DFT results

1. reconstructed bare monoclinic HfO₂(001) with O then replaced by 2 F at 0.9 per nm², recoil ejection of F from the surface, outermost F atom with 2 F-Hf bonds to the surface, recoil along the outward surface normal, 1.06 nm² cell, 0 K: r²SCAN molecular dynamics (remark: not checked against measurements; the fragment may still share charge with the slab where its flight was stopped) recoil ejection threshold 8.36 eV, recoil threshold energy normalised by the frozen-atom removal energy 1.13